Calculated properties

compound	symmetry	method	result
Sc6C3S	P21/m	r2SCAN	average QTAIM atomic volume of Sc 12.5 Å³; average QTAIM atomic volume of C 19.3 Å³; average QTAIM atomic volume of S 25.3 Å³
Sr2Mg16In intermetallic	R3m	r2SCAN	average QTAIM atomic volume of Sr 23.6 Å³; average QTAIM atomic volume of Mg 17.9 Å³; average QTAIM atomic volume of In 47.4 Å³
Ba2MgGa3Sn4 intermetallic	P-4m2	r2SCAN	average QTAIM atomic volume of Ba 29.1 Å³; average QTAIM atomic volume of Mg 8.8 Å³; average QTAIM atomic volume of Ga 23.3 Å³; average QTAIM atomic volume of Sn 35.4 Å³
chromium manganese arsenide CrMnAs	F-43m	r2SCAN	average QTAIM atomic volume of Cr 13.3 Å³; average QTAIM atomic volume of Mn 12.7 Å³; average QTAIM atomic volume of As 23.3 Å³
cesium potassium beryllium bromide CsKBeBr4	P21/m	r2SCAN+rVV10	average QTAIM atomic volume of Cs 38.7 Å³; average QTAIM atomic volume of K 21.2 Å³; average QTAIM atomic volume of Be 2.1 Å³; average QTAIM atomic volume of Br 40.1 Å³
LaPd2Au4 intermetallic	I4/mmm	r2SCAN	average QTAIM atomic volume of La 19.9 Å³; average QTAIM atomic volume of Pd 16.7 Å³; average QTAIM atomic volume of Au 20.2 Å³
C10H19Cl2N5O2	P-1	r2SCAN+rVV10	average QTAIM atomic volume of C 7.8 Å³; average QTAIM atomic volume of H 4.7 Å³; average QTAIM atomic volume of O 17.4 Å³; average QTAIM atomic volume of N 13.5 Å³; average QTAIM atomic volume of Cl 35.7 Å³
La13Gd3O24	P1	r2SCAN	average QTAIM atomic volume of La 20.0 Å³; average QTAIM atomic volume of Gd 15.9 Å³; average QTAIM atomic volume of O 17.0 Å³
AgAsF6	R-3	r2SCAN	average QTAIM atomic volume of Ag 20.2 Å³; average QTAIM atomic volume of As 5.1 Å³; average QTAIM atomic volume of F 14.4 Å³
HfNiIrZn intermetallic	I-4m2	r2SCAN	average QTAIM atomic volume of Hf 12.1 Å³; average QTAIM atomic volume of Ni 13.3 Å³; average QTAIM atomic volume of Ir 21.1 Å³; average QTAIM atomic volume of Zn 11.9 Å³
BaAu2Al2 intermetallic	I4/mmm	r2SCAN	average QTAIM atomic volume of Ba 26.1 Å³; average QTAIM atomic volume of Au 30.9 Å³; average QTAIM atomic volume of Al 14.8 Å³
C6H6N4O3Pb	P-1	r2SCAN+rVV10	average QTAIM atomic volume of Pb 22.1 Å³; average QTAIM atomic volume of C 8.9 Å³; average QTAIM atomic volume of O 16.4 Å³; average QTAIM atomic volume of N 13.7 Å³; average QTAIM atomic volume of H 4.2 Å³
Mg8Pt2Ga	C2/m	r2SCAN	average QTAIM atomic volume of Mg 7.3 Å³; average QTAIM atomic volume of Pt 51.4 Å³; average QTAIM atomic volume of Ga 47.6 Å³
Nd2W2O7(TeO3)2	P-1	r2SCAN	average QTAIM atomic volume of Nd 16.1 Å³; average QTAIM atomic volume of W 9.3 Å³; average QTAIM atomic volume of Te 17.5 Å³; average QTAIM atomic volume of O 13.8 Å³
Sc2Ti4Si3N3	C2/c	r2SCAN	average QTAIM atomic volume of Sc 10.3 Å³; average QTAIM atomic volume of Ti 9.2 Å³; average QTAIM atomic volume of Si 21.1 Å³; average QTAIM atomic volume of N 12.0 Å³
SrCuSn6 intermetallic	P4/mmm	r2SCAN	average QTAIM atomic volume of Sr 23.2 Å³; average QTAIM atomic volume of Cu 16.2 Å³; average QTAIM atomic volume of Sn 31.2 Å³
LaAc(BO3)2	C2/c	r2SCAN	average QTAIM atomic volume of La 18.1 Å³; average QTAIM atomic volume of Ac 21.6 Å³; average QTAIM atomic volume of B 1.6 Å³; average QTAIM atomic volume of O 15.5 Å³
zirconium oxide Zr6O	Pnma	r2SCAN	average QTAIM atomic volume of Zr 22.2 Å³; average QTAIM atomic volume of O 10.3 Å³
Mg5Ag2	Ibam	r2SCAN	average QTAIM atomic volume of Mg 8.4 Å³; average QTAIM atomic volume of Ag 49.8 Å³
LaScAgIn intermetallic	F-43m	r2SCAN	average QTAIM atomic volume of La 23.6 Å³; average QTAIM atomic volume of Sc 14.8 Å³; average QTAIM atomic volume of Ag 29.4 Å³; average QTAIM atomic volume of In 35.2 Å³
yttrium magnesium silicide YMg14Si	Amm2	r2SCAN	average QTAIM atomic volume of Y 21.5 Å³; average QTAIM atomic volume of Mg 18.7 Å³; average QTAIM atomic volume of Si 44.5 Å³
Na4OBr2	I4/mmm	r2SCAN	average QTAIM atomic volume of Na 9.6 Å³; average QTAIM atomic volume of O 21.0 Å³; average QTAIM atomic volume of Br 45.0 Å³
SnHPO3	Cc	r2SCAN+rVV10	average QTAIM atomic volume of Sn 24.5 Å³; average QTAIM atomic volume of H 10.6 Å³; average QTAIM atomic volume of P 3.6 Å³; average QTAIM atomic volume of O 15.0 Å³
Mg8Rh2Ag intermetallic	Cmmm	r2SCAN	average QTAIM atomic volume of Mg 7.7 Å³; average QTAIM atomic volume of Rh 48.1 Å³; average QTAIM atomic volume of Ag 49.6 Å³
ScCuSi2	Cmcm	r2SCAN	average QTAIM atomic volume of Sc 11.5 Å³; average QTAIM atomic volume of Cu 13.6 Å³; average QTAIM atomic volume of Si 18.2 Å³
Ca5Ag4Zn intermetallic	P4/mmm	r2SCAN	average QTAIM atomic volume of Ca 15.2 Å³; average QTAIM atomic volume of Ag 34.9 Å³; average QTAIM atomic volume of Zn 33.3 Å³
VMo5Cr4 intermetallic	P4/mmm	r2SCAN	average QTAIM atomic volume of V 10.4 Å³; average QTAIM atomic volume of Mo 16.3 Å³; average QTAIM atomic volume of Cr 11.4 Å³
Ca3Zn9In2 intermetallic	Immm	r2SCAN	average QTAIM atomic volume of Ca 14.2 Å³; average QTAIM atomic volume of Zn 20.1 Å³; average QTAIM atomic volume of In 24.4 Å³
PuTeO5	Pbcm	r2SCAN+rVV10	average QTAIM atomic volume of Pu 14.1 Å³; average QTAIM atomic volume of Te 18.0 Å³; average QTAIM atomic volume of O 14.4 Å³
lanthanum zinc aluminum germanide LaZn2AlGe	P4/nmm	r2SCAN	average QTAIM atomic volume of La 22.8 Å³; average QTAIM atomic volume of Zn 19.0 Å³; average QTAIM atomic volume of Al 14.3 Å³; average QTAIM atomic volume of Ge 22.9 Å³
Ba2Sc2Ge2O	I4/mmm	r2SCAN+rVV10	average QTAIM atomic volume of Ba 30.0 Å³; average QTAIM atomic volume of Sc 11.4 Å³; average QTAIM atomic volume of Ge 37.4 Å³; average QTAIM atomic volume of O 13.7 Å³
C6H8N2O	P21/c	r2SCAN+rVV10	average QTAIM atomic volume of C 9.6 Å³; average QTAIM atomic volume of H 5.0 Å³; average QTAIM atomic volume of O 16.6 Å³; average QTAIM atomic volume of N 16.3 Å³